Computed values

Task: estimate the PET-MAD-S 1.6 (machine-learned potential) result for Pb₅S₄Se in No. 166.
Answer: single-crystal elastic constant C44 41.31 GPa, Poisson's ratio (Voigt–Reuss–Hill average) 0.292, polycrystalline longitudinal sound velocity 3.444 km/s, speed of sound (shear waves, polycrystal) 1.867 km/s and Debye temperature derived from elastic moduli 205.9 K

Q: What does DFT-PBE give for SnSi₂Ge₃ in No. 119?
A: The single-crystal elastic constant C44 is 53.19 GPa.

Q: What does DFT-r2SCAN give for SrCaF₄ in No. 123?
A: The single-crystal elastic constant C44 is 31.91 GPa.

Task: estimate the Stillinger-Weber (force field) result for Cd2HgSeTe2 in P3m1.
Answer: single-crystal elastic constant C44 18.31 GPa, Poisson's ratio (Voigt–Reuss–Hill average) 0.307, polycrystalline longitudinal sound velocity 3.318 km/s, speed of sound (shear waves, polycrystal) 1.752 km/s and Debye temperature derived from elastic moduli 184.1 K

Task: estimate the DFT (LDA) result for InSc2AlO6 in R3.
Answer: single-crystal elastic constant C44 93.88 GPa, maximum phonon frequency at Γ (simulation cell) 674.5 cm-1, Poisson's ratio (Voigt–Reuss–Hill average) 0.299, polycrystalline longitudinal sound velocity 7.991 km/s, speed of sound (shear waves, polycrystal) 4.281 km/s and Debye temperature derived from elastic moduli 647.0 K

Task: estimate the PET-OMat-S (machine-learned potential) result for Ta₃Nb₃CN₅ in No. 99.
Answer: single-crystal elastic constant C44 72.08 GPa and Poisson's ratio (Voigt–Reuss–Hill average) 0.317

Task: estimate the PET-OMat-S (machine-learned potential) result for GaBP₂ in No. 156.
Answer: single-crystal elastic constant C44 69.25 GPa, Poisson's ratio (Voigt–Reuss–Hill average) 0.206, empirical Vickers hardness estimate 11.22 GPa, polycrystalline longitudinal sound velocity 7.376 km/s, speed of sound (shear waves, polycrystal) 4.486 km/s and Debye temperature derived from elastic moduli 585.3 K

Task: estimate the DFT-PBE result for GaAl₂AsSb₂ in No. 156.
Answer: single-crystal elastic constant C44 28.05 GPa

Q: What does PET-OMAD-S (machine-learned potential) give for InGaAl₂P₄ in No. 160?
A: The single-crystal elastic constant C44 is 32.72 GPa.

Task: estimate the PET-MAD-S 1.6 (machine-learned potential) result for VBGe₂ in No. 156.
Answer: single-crystal elastic constant C44 19.75 GPa, Poisson's ratio (Voigt–Reuss–Hill average) 0.323, polycrystalline longitudinal sound velocity 4.614 km/s, speed of sound (shear waves, polycrystal) 2.359 km/s and Debye temperature derived from elastic moduli 317.9 K

Task: estimate the PET-MAD-S 1.6 (machine-learned potential) result for PbSiGe₂ in No. 160.
Answer: single-crystal elastic constant C44 25.72 GPa

Q: What does EAM (force field) give for Co₂PdNi₂ in No. 107?
A: The single-crystal elastic constant C44 is 94.31 GPa, the Poisson's ratio (Voigt–Reuss–Hill average) is 0.338, the polycrystalline longitudinal sound velocity is 5.111 km/s, the speed of sound (shear waves, polycrystal) is 2.527 km/s and the Debye temperature derived from elastic moduli is 369.9 K.

Q: What does PET-OMAD-S (machine-learned potential) give for Ti₃Ta₃Ru₄Cu₂ in No. 164?
A: The single-crystal elastic constant C44 is 28.64 GPa, the Poisson's ratio (Voigt–Reuss–Hill average) is 0.403, the polycrystalline longitudinal sound velocity is 4.770 km/s, the speed of sound (shear waves, polycrystal) is 1.925 km/s and the Debye temperature derived from elastic moduli is 265.1 K.

Q: What does SevenNet-0 (machine-learned potential) give for MoSi₂C₃ in No. 156?
A: The single-crystal elastic constant C44 is 47.44 GPa.

Q: What does PET-OMAD-S (machine-learned potential) give for Hf₄CN₂ in No. 119?
A: The single-crystal elastic constant C44 is 113.8 GPa.

Q: What does PET-OMat-S (machine-learned potential) give for Hf4Al2CN in P-3m1?
A: The single-crystal elastic constant C44 is 99.63 GPa, the Poisson's ratio (Voigt–Reuss–Hill average) is 0.227, the polycrystalline longitudinal sound velocity is 5.139 km/s, the speed of sound (shear waves, polycrystal) is 3.053 km/s and the Debye temperature derived from elastic moduli is 397.1 K.